[r2SCAN+rVV10] calcium-doped Hf0.5Zr0.5O2 in the polar Pca2_1 phase, Ca on 3.12% of cation sites with compensating V_O on 1.56% of O sites, (111) film, -1% biaxial strain, Zr16Hf15CaO63 SQS cell, homogeneous polarization switching with polar and spacer layers interchanged: mean anion travel with respect to the cation sublattice = 0.549 angstrom, effective charge per anion over the polarisation reversal path = -1.97 e